First-principles data

Compound; Space group; System; Functional; Remark; Result
the reaction SiCl2CH3* → CH3* + SiCl2* on Ni/Si-terminated NiSi(111); -; -; rev-vdW-DF2; -; "breaking C-Si bond distance at the TS 2.15 Å; ν_imag of the transition state (magnitude, slab frozen) 156 cm⁻¹; net charge on the adsorbate at the saddle point (Bader partitioning) -0.23 e; change in forward activation energy on including zero-point energy -0.05 eV"
non-crystalline In–Ga–Zn oxide with [In]:[Ga]:[Zn] = 3:1:2; -; "O atom (of a hydroxyl; neighbours In at 2.12 Å (which has 5 O), In at 2.14 Å (5 O); H at 0.981 Å; 0.98 Å from the defect) at interstitial H (charge +1; as a hydroxyl; nearest metals In at 2.6 Å, In at 2.7 Å, In at 2.7 Å, Zn at 2.9 Å and Ga at 3.0 Å)"; r2SCAN ΔSCF; "a learned potential made the glass; the structure isn't a minimum in HSE06; without the cell's charged background, about 0.2 eV higher per unit of positive charge"; ΔBE(O 1s) relative to the O mean in the defect-free film 1.43 eV
clean Mo(110) surface; -; bis(acetylacetonato)dioxomolybdenum adsorbed, in-plane cell area 1.54 nm²; rev-vdW-DF2//r2SCAN+rVV10; "this method missed its lab check on desorption; the adsorbed molecule has a nearly broken bond"; molecular ΔE_ads (negative for binding) -5.73 eV
bare Ge(100), with buckled dimers (p(2×2)); -; C atom (bonded to H and 2 C) of intact adsorbed acetylacetone (enol), coverage 0.78 per nm²; r2SCAN on r2SCAN+rVV10 geometries; -; "Bader atomic charge q(C) in the electronic ground state 0.10 e; C Bader charge (core-hole state, incl. hole charge) -1.22 e; adsorbate's uptake of Bader electrons in response to core ionisation (overstates the charge transfer) 0.34"
gas-phase EI fragmentation pathway RhCl2Br + e⁻ → RhClBr + Cl⁺ + 2e⁻; -; -; r2SCAN-D4//ωB97X-D3(BJ); "not checked against measurements; a ground state's spin is unsure"; thermochemical reaction threshold ΔE(0 K) 15.41 eV
the gas-phase reaction SiCl3(O2CH) → SiCl3 + O2CH; -; -; a collision-limit estimate on ωB97M-V//PBE0-D3(BJ); not checked against measurements; "log10(k∞,max/s⁻¹) at 200 °C -35.4; log10(k∞,max/s⁻¹) at 300 °C -25.9; log10(k∞,max/s⁻¹) at 400 °C -19.2"
tetragonal ZrO2 (P42/nmc) whose O sites are 6.25% vacant, uncompensated; -; Zr32O60 cell at its equilibrium lattice parameters; GGA-PBEsol; not checked against measurements; "short lattice constant of the pseudocubic cell 5.057 Å; middle pseudocubic lattice parameter 5.057 Å; largest of the three pseudocubic cell lengths 5.152 Å"
α-silicon nitride; -; tantalum atom occupying a silicon lattice site, 6c Wyckoff site, 4 N neighbors, mean distance 1.74 Å; HSE; -; "dNN(Ta–N) at q = -3 1.99 Å; off-center distance of the Ta dopant, charge state -3 0.37 Å; dNN(Ta–N) at q = -4 1.97 Å; off-center distance of the Ta dopant, charge state -4 0.68 Å"
dissociative attachment process e + YCl3(NH3) → Cl⁻ + YCl2(NH3) in the gas phase; -; -; ωB97M-V//ωB97X-D3(BJ); not checked against measurements; thermochemical reaction threshold ΔE(0 K) 2.15 eV
alpha-alumina; R-3c, #167; carbon–hydrogen defect pair (C_Al–H_i), charge +1, spin 1/2, about C1 symmetry, nucleus: O with 1 C at 1.40 Å and 1 Al at 1.99 Å, 1.4 Å from the atom with the most spin; HSE; this charge is never the stable one; "isotropic ¹⁷O hyperfine constant A_iso -18.0 MHz; axial component of the ¹⁷O hyperfine tensor, (A∥ − A_iso)/2 -12.8 MHz; e²qQ/h for ¹⁷O -8.60 MHz; EFG asymmetry parameter η 0.15; Voronoi atomic spin population ρ 0.060 electrons; integrated s spin density inside the atomic PAW sphere 0.002 electrons"
rhodium silicide (RhSi); Pnma, #62; cobalt atom occupying a silicon lattice site; RPBE; -; on-site magnetic moment of the Co point defect, component along the net moment of the supercell 1.95 Bohr magnetons
gaseous SiMe2(OSiMe3); -; name: dimethyl(trimethylsiloxo)silicon; ωB97X-D3(BJ); -; "Si(center)–C(ligand) distance 1.880 Å; Si(center)–O(ligand) distance 1.645 Å; C-Si-C angle (at the central atom) 110 degrees; smallest C-Si-O angle (at the central atom) 108 degrees; largest C-Si-O angle (at the central atom) 110 degrees"
nitrogen vacancy near the interface of (0001)-oriented GaN with Al2O3; -; 1.5 Å into the GaN from its (0001) gallium-face interface with Al2O3 (interface 1); HSE; "one site in one model; a metastable level; the defect moves or rebonds away from this site; includes a wider rearrangement of the stack; this method missed its lab check"; "thermodynamic charge transition level ε(+3/+2) referenced to the GaN valence band maximum 2.05 eV; thermodynamic charge transition level ε(+2/+1) referenced to the GaN valence band maximum 0.92 eV"
am-Ga2O3; -; "O atom (bonded to 4 Ga; to 3 Ga without the defect; 2.99 Å from the defect) at an O vacancy (charge 0; the missing O was bonded to 3 Ga; nearest metals Ga at 1.4 Å, Ga at 1.5 Å, Ga at 2.3 Å, Ga at 3.2 Å and Ga at 3.6 Å)"; r²SCAN; "not checked against measurements; a learned potential made the glass; with the core hole its sign may differ"; "initial-state O 1s binding energy relative to the average for oxygen in the defect-free film -0.56 eV; initial-state ΔBE(O 1s) vs. the same atom without the defect -0.25 eV"
Ba-alloyed SrTiO3 perovskite with 1 Ba on the Sr sublattice per 4 formula units; -; (001) film at +2% biaxial strain, space group Pmm2, pseudocubic axes a ≤ b; PBEsol on r2SCAN+rVV10 geometries; "not checked against measurements; functionals give different space groups; for one orientation of the dopants"; "avg. Ti Born effective charge (BEC, aa component) 6.01 e; ⟨Z*bb⟩ of Ti 6.01 e; avg. Ti Born effective charge (BEC, cc component) 7.06 e; avg. O Born effective charge (BEC, aa component) -2.89 e; ⟨Z*bb⟩ of O -2.89 e; avg. O Born effective charge (BEC, cc component) -3.21 e"
bare monoclinic ZrO2(-111); -; top Zr atom (originally bonded to 6 O) carrying 4 acac (the surface has 4 H on its O atoms), 1.33 nm² cell; r2SCAN+rVV10; "a state may be metastable; crowded by its periodic images"; "atoms-in-molecules (AIM) Bader charge of Zr 2.72 e; total net charge on the ligands (Bader) -2.98 e; outward shift of the Zr atom 2.05 Å; d_min(Zr–surface) 1.94 Å; number of unbroken bonds between the Zr atom and the surface 2"
Si0.5Ge0.5(100)-2×1 with one H saturating the dangling bond of each dimer atom; -; etch step (*GeH)(*Si)2SiH + H2O(g) → (*GeH)(*Si)SiH(OH) + *SiH (H2O breaking the Si-Si back bond), initial d(Si–H) = 1.49 Å, d(Si–Si) = 2.35 and 2.36 Å, d(Si–Ge) = 2.46 Å at the reacting Si, 2.36 Å bond cleaved, 1.22 nm² supercell; r2SCAN+rVV10; "this method missed its lab check on barriers; one random arrangement of the alloy"; "reaction barrier measured from the adsorbed initial state 1.53 eV; saddle-point energy relative to the separated-reactant asymptote 1.28 eV; ΔE‡_rev 1.46 eV; overall barrier height (largest energy of any state relative to any preceding state) 1.53 eV"
(010) facet of YF3; -; ligand transfer F* + Hacac → acac* + HF, which hands acac to a top Y atom (originally bonded to 8 F), 1.66 nm² slab cell; r2SCAN+rVV10; this method missed its lab check on barriers; "reaction barrier with respect to the adsorbed reactant 0.57 eV; saddle-point energy relative to the separated reactants -0.80 eV; activation energy of the reverse reaction, measured from the adsorbed products 0.16 eV; overall barrier including desorption (largest rise from any state to a later one) 1.34 eV"
the gas-phase dissociative ionization e⁻ + SiCl3(NSi2H6) → SiCl3⁺ + NSi2H6 + 2 e⁻; -; -; r2SCAN-D4//ωB97X-D3(BJ); not checked against measurements; thermochemical reaction threshold ΔE(0 K) 12.53 eV
the reactant complex of the gas-phase oxidative addition Ru(CH2CHCHCH2)(CO)2 + Si2H6 → Ru(CH2CHCHCH2)(SiH3)2(CO)2; -; singlet; ωB97X-D3(BJ); -; "entropy minus the summed entropies of the isolated reactants, all at 1 bar and 298 K -175.2 J/(mol K); length of the extra ruthenium-hydrogen bond connecting the two reaction partners 1.64 Å; MBO(Ru–H) for the additional bond between reactants 1 and 2 0.56; overall charge on the first reactant's atoms by Hirshfeld (stockholder) partitioning 0.17 e"
Al3Zr; Pm-3m; 0.2 at.% excess Zr; r2SCAN + dilute-defect thermodynamics; "this method missed its lab check on diffusion in compounds; a lower path may exist"; effective activation energy for divacancy-mediated diffusion at 300 °C (formation + migration) 4.33 eV
intermediate 1 for Si-N cleavage of Si(NH2)2(OH)-NHSiH3 (Si3N4 cluster model) by HCl in aqueous solution; -; "3 further explicit waters, etchant at 1 mol/L, its parts already together, associative path; at this point: adduct"; ωB97M-V/SMD//B3LYP-D4; -; "bond order (Wiberg) of the Si–N linkage to the departing fragment 0.77; partial charge on the central Si from IAO population analysis 1.79 e; IAO-derived partial atomic charge on the N being displaced -1.19 e"
the aqueous cleavage of the Si-O bond of Si(OH)2-O in the ring Si(OH)2O(SiH2O)4 (a cluster model of SiO2) by water (helped by H3PO4); -; 3 further explicit waters, etchant at 1 mol/L, associative path; LC-ωPBE-D3(BJ)/SMD//B3LYP-D4; this method missed its lab check; "relative Gibbs energy of the pre-reactive complex (25 °C, separated reactants as zero) 7.6 kJ/mol; first transition-state free energy referenced to the reactants at infinite separation (silicon–oxygen bond formation, 25 °C) 60.1 kJ/mol; Gibbs free energy of the first intermediate (adduct) relative to the separated reactants at 25 °C 45.6 kJ/mol; Gibbs free energy of the second intermediate (adduct) relative to the separated reactants at 25 °C 80.1 kJ/mol; G(TS3, Si-O breaking + H transfer) − G(separated reactants) at 25 °C 83.3 kJ/mol; ΔGPC relative to isolated reactants (T = 25 °C) 30.8 kJ/mol"
single Zn atom on free-standing graphene with a mono-H-terminated divacancy (4 rim atoms, one H each); -; in its adsorbed configuration; r2SCAN+rVV10; this method missed its lab check; magnitude of z relative to the sheet midplane 3.20 Å
BH2N(C(CH3)(NCH3))(CH3)* on Ru(10-11); -; -; optB88-vdW//rev-vdW-DF2; the same calculation in rev-vdW-DF2 missed its lab check; "adsorption energy ΔE_ads (exothermic negative) -3.57 eV; formation energy w.r.t. BH3(g) + NH3(g) + CH4(g) + H2(g) -0.49 eV"
am-InGaZnO4; -; O atom (neighbours In at 2.04 Å (which has 4 O), Zn at 2.08 Å (5 O), In at 2.10 Å (6 O)), melt-quench model no. 5, without defects, 1 eV smearing, energy calibration from the experimental ZnO peak position; LAK with a full core hole on r2SCAN geometries; "not checked against measurements; a learned potential made the glass"; "O K-edge XAS peak cross-section (1st of 4 peaks) 0.89 Mb; oxygen K-edge photoabsorption cross section at peak 2 of 4 0.73 Mb; peak absorption cross section σ_peak at the oxygen K edge (3rd peak out of 4) 0.54 Mb; absolute height of the 4th of 4 oxygen K-edge XAS peaks 0.36 Mb"
gaseous HfBr3; -; name: hafnium tribromide; CCSD(T)//ωB97X-D3(BJ); not checked against measurements; "IE_v 7.77 eV; IP_ad 7.60 eV; vertical EA 1.43 eV; electron affinity E(optimized neutral) − E(optimized anion) 1.50 eV; vertical photodetachment energy of the anion 1.56 eV"
reaction Co(Cp)* + H* → Co* + CpH* on Co(0001); -; -; optB88-vdW//rev-vdW-DF2; this method puts whole depositions too far uphill; ΔE_rxn (species adsorbed separately) 0.79 eV
RbGa7; R-3m, #166; structure optimized with r2SCAN; LAK; -; ⟨vF⟩ 5.90 ×10⁵ m/s
interstitial B at the coincidence interface of Al-terminated θ-CuAl2(001) with two sheets of graphene; -; most stable site, one solute atom per 1.08 nm², matched at 3:20 surface cells, rotated by 15°, graphene strained by 3.5% and -0.4%; r2SCAN+rVV10; an idealized interface, with no sites tried inside the graphene; "nearest Al neighbour distance from the B solute 2.08 Å; nearest Cu neighbour distance from the B solute 2.24 Å; B solute Voronoi volume 12.5 Å^3"
sinoite (disilicon dinitride oxide); -; sodium atom occupying a silicon lattice site; r2SCAN with HSE06 band edges + a polaron self-interaction correction; "an unsure finite-size correction; the host's gap may be too narrow; the carriers probably lie mostly on the host's atoms"; "(2-/3-) level relative to the valence band maximum 3.54 eV; (2-/3-) level's depth below the conduction band minimum 3.08 eV"
the gas-phase dissociation InH3(PMe3) → InH2(PMe3) + H; -; -; CCSD(T)//ωB97X-D3(BJ); not checked against measurements; bond dissociation energy at 0 K 3.12 eV